1. 3C-SiC (F-43m), Sn-on-Si substitution (Sn<sub>Si</sub>): DD-RSH-CAM nearest-neighbour Sn–C distance, charge state 0 2.08 Å, tin displacement from the lattice site in the 0 charge state 0.00 Å